Simulation summary

formula	symmetry	method	result
V2SeS3	Pm	r²SCAN + SOC	magnetocrystalline anisotropy energy per unit volume 0.26 MJ/m³; magnetocrystalline anisotropy energy 0.089 meV per magnetic atom; μ₀H_K 3.0 T; hardness parameter κ 2.62; theoretical maximum energy product 9 kJ/m³
Y3Co4	Immm	r²SCAN + SOC	magnetocrystalline anisotropy energy per unit volume 0.024 MJ/m³; magnetocrystalline anisotropy energy 0.0051 meV per magnetic atom
intermetallic NbCoNiRh	Pmmm	r²SCAN + SOC	magnetocrystalline anisotropy energy per unit volume 0.19 MJ/m³; magnetocrystalline anisotropy energy 0.061 meV per magnetic atom
CrFe2Co	P4/mmm	r²SCAN + SOC	magnetocrystalline anisotropy energy per unit volume 1.04 MJ/m³; magnetocrystalline anisotropy energy 0.076 meV per magnetic atom; μ₀H_K 3.7 T; hardness parameter κ 1.61; theoretical maximum energy product 100 kJ/m³
intermetallic Ti6CoBi2	P-62m	r²SCAN + SOC	magnetocrystalline anisotropy energy per unit volume 0.075 MJ/m³; magnetocrystalline anisotropy energy 0.019 meV per magnetic atom
cesium magnesium molybdenum chloride CsMgMoCl6	P312	r²SCAN + SOC	magnetocrystalline anisotropy energy per unit volume -0.0073 MJ/m³; magnetocrystalline anisotropy energy -0.013 meV per magnetic atom
intermetallic Mg3MnCo8	R3m	r²SCAN + SOC	magnetocrystalline anisotropy energy per unit volume -0.022 MJ/m³; magnetocrystalline anisotropy energy -0.0024 meV per magnetic atom
cesium chromium vanadium oxide CsCrV2O7	P2/c	r²SCAN + SOC	magnetocrystalline anisotropy energy per unit volume 0.029 MJ/m³; magnetocrystalline anisotropy energy 0.026 meV per magnetic atom